Formula & Symmetry & Case & Functional & Remark & Result \\
\hline
Co1 Ga3 La3 Sn2 & P$\bar{6}$2m, hexagonal & (10$\bar{1}$0) face, d$_{slab}$ = 19.2 Å & GAM & doubtful: it includes the strain energy of another functional's geometry & surface formation energy 0.6 J/m2 \\
Li2 Se4 Sn1 Sr1 & I$\bar{4}$2m, tetragonal & Na$_{Li}$, 1 of 8 replaced & r2SCAN meta-GGA & - & lattice constant a 7.103 Å; lattice parameter c 8.254 Å; average distance from the impurity site to the 4 nearest atoms 2.772 Å; per-atom volume change ΔV/V$_0$ 1.246 % \\
Ca2LaN2 & C2/m & - & r2SCAN+D3(BJ) & - & volume 22 Å³ per atom \\
ordered Ta$_{0.2}$Nb$_{0.8}$ & I4/m, tetragonal & - & DFT (PBEsol) & - & density of states within about 0.4 eV of the Fermi energy 1.380 states/eV per atom \\
Ag1 Al4 Co2 & R$\bar{3}$m, rhombohedral & (11$\bar{2}$0) face, d$_{slab}$ = 7.0 Å & r2SCAN meta-GGA & doubtful: it includes the strain energy of another functional's geometry & surface formation energy 1.5 J/m2 \\
As1 Br2 Cl1 Sr3 & P4/mmm, tetragonal & neutral Cl$_{Br}$, 28-atom simulation cell, with respect to the elemental phases & HSE06 hybrid DFT & doubtful: it includes the strain energy of another functional's geometry & formation energy E$_f$ -0.4 eV \\
Au2 In2 Sn1 & P$\bar{3}$m1, trigonal & (10$\bar{1}$0) face, d$_{slab}$ = 11.9 Å & r2SCAN meta-GGA & - & work function Φ 4.2 eV \\
ordered Sc$_2$In$_{0.5}$Al$_{0.5}$ & Amm2, orthorhombic & - & MACE-MPA-0 (machine-learned potential) & - & volume 22 Å³ per atom \\